KNaAsH (P3m1) by DFT (PBEsol) -> formation energy from the elements -0.33 eV/atom
LuAgSeTe (R$\bar{3}$m) by PET-OMat-S (machine-learned potential) -> incompressibility 55 GPa